{"formula": "β-silicon nitride", "sg": "#176", "case": "Mg_Si-Al_Si associate, charge 0, spin 1/2, about C1 symmetry, nucleus: N with 2 Si at 1.65 to 1.66 Å and 1 Mg at 1.91 Å, 3.11 Å from the atom with the most spin", "xc": "HSE06", "principal ¹⁴N hyperfine value (smallest in size) [MHz]": -0.09, "principal ¹⁴N hyperfine value (middle in size) [MHz]": -0.22, "principal ¹⁴N hyperfine value (largest in size) [MHz]": 5.77, "core-polarization part of the isotropic ¹⁴N hyperfine coupling [MHz]": -1.89}
{"formula": "anatase titania", "sg": "#141", "case": "N_O-N_O associate, charge +1, spin 1/2, about Cs symmetry, nucleus: N with 1 N at 1.31 Å and 2 Ti at 1.90 to 1.93 Å, part of the defect, 1.31 Å from the atom with the most spin", "xc": "HSE06", "remark": "this charge is never the stable one", "principal ¹⁴N hyperfine value (smallest in size) [MHz]": -4.75, "principal ¹⁴N hyperfine value (middle in size) [MHz]": -6.29, "principal ¹⁴N hyperfine value (largest in size) [MHz]": 44.9, "core-polarization part of the isotropic ¹⁴N hyperfine coupling [MHz]": -17.1}
{"formula": "aluminum nitride", "case": "Zn_Al-Zn_Al associate, charge +1, spin 3/2, about Cs symmetry, nucleus: N with 3 Al at 1.87 to 1.91 Å and 1 Zn at 1.98 Å, 3.26 Å from the atom with the most spin, mean of 2 alike", "xc": "HSE06", "principal ¹⁴N hyperfine value (smallest in size) [MHz]": -0.08, "principal ¹⁴N hyperfine value (middle in size) [MHz]": -1.33, "principal ¹⁴N hyperfine value (largest in size) [MHz]": 10.5, "core-polarization part of the isotropic ¹⁴N hyperfine coupling [MHz]": -4.31}
{"formula": "gallium(III) nitride", "case": "Li_i-Li_Ga associate, charge 0, spin 1/2, about Cs symmetry, nucleus: N with 3 Ga at 1.94 to 1.97 Å and 1 Li at 1.96 Å, with the most spin", "xc": "HSE06", "principal ¹⁴N hyperfine value (smallest in size) [MHz]": -9.16, "principal ¹⁴N hyperfine value (middle in size) [MHz]": -9.31, "principal ¹⁴N hyperfine value (largest in size) [MHz]": 96.9, "core-polarization part of the isotropic ¹⁴N hyperfine coupling [MHz]": -35.8}
{"formula": "boron nitride", "sg": "#216", "case": "V_N-S_N associate, charge +1, spin 1/2, about Cs symmetry, nucleus: N with 4 B at 1.55 to 1.58 Å, 3.14 Å from the atom with the most spin, mean of 2 alike", "xc": "HSE06", "remark": "a lower, rearranged state exists", "principal ¹⁴N hyperfine value (smallest in size) [MHz]": 9.94, "principal ¹⁴N hyperfine value (middle in size) [MHz]": 10.1, "principal ¹⁴N hyperfine value (largest in size) [MHz]": 13.0, "core-polarization part of the isotropic ¹⁴N hyperfine coupling [MHz]": -0.59}
{"formula": "HZO", "sg": "#7", "case": "N_O-F_O associate, polar orthorhombic phase, Hf and Zr in alternate (001) planes, charge +1, spin 1/2, on the O site with 1 Hf and 2 Zr at a mean 2.11 Å and the O site with 2 Hf and 1 Zr at a mean 2.11 Å, about C1 symmetry, nucleus: N with 2 Hf at 2.11 to 2.17 Å and 1 Zr at 2.22 Å, part of the defect and with the most spin", "xc": "HSE06", "remark": "this charge is never the stable one", "principal ¹⁴N hyperfine value (smallest in size) [MHz]": -17.3, "principal ¹⁴N hyperfine value (middle in size) [MHz]": -18.2, "principal ¹⁴N hyperfine value (largest in size) [MHz]": 93.7, "core-polarization part of the isotropic ¹⁴N hyperfine coupling [MHz]": -37.8}
{"formula": "silicon", "case": "S_Si-N_Si associate, charge 0, spin 1/2, about C3v symmetry, nucleus: N with 3 Si at 1.83 Å, part of the defect, 4.48 Å from the atom with the most spin", "xc": "HSE06", "remark": "the cell is far too small for this state; sensitive to the k-mesh", "principal ¹⁴N hyperfine value (smallest in size) [MHz]": 22.2, "principal ¹⁴N hyperfine value (middle in size) [MHz]": 22.2, "principal ¹⁴N hyperfine value (largest in size) [MHz]": 23.2, "core-polarization part of the isotropic ¹⁴N hyperfine coupling [MHz]": 0.36}